crichtonite-type BaMn3O38Ti18 was studied in r2SCAN+U, where its bulk modulus equals 178 GPa. Within DFT-LDA, Au2Ir2PaRh [C2/m] is found to have a bulk modulus of 241 GPa. Within r²SCAN, GdO6Rb3Sc2 [I-42d] is found to have a bulk modulus of 44 GPa. Within GGA-PBEsol, Sc2Tc3Ga [P63/mmc] is found to have a bulk modulus of 177 GPa. Within r²SCAN, BaSc19As13S7 [Pmmm] is found to have a bulk modulus of 89 GPa. Within r2SCAN+rVV10, CsSc3Te4 [P-3m1] is found to have a bulk modulus of 44 GPa. Ba2O9Sr3 [C2/m] was studied in r²SCAN, where its bulk modulus equals 74 GPa. Within r²SCAN, WMo6Be6B8 [P63/m] is found to have a bulk modulus of 273 GPa. CuLuMg3S5 [Cmcm] was studied in r²SCAN, where its bulk modulus equals 76 GPa. Within r2SCAN+rVV10, CaSbTeY [P4/mmm] is found to have a bulk modulus of 54 GPa. Within r2SCAN+rVV10, KF·4H2O [P21/c] is found to have a bulk modulus of 23 GPa. In2O26Zn23 [Amm2] was studied in r²SCAN, where its bulk modulus equals 152 GPa.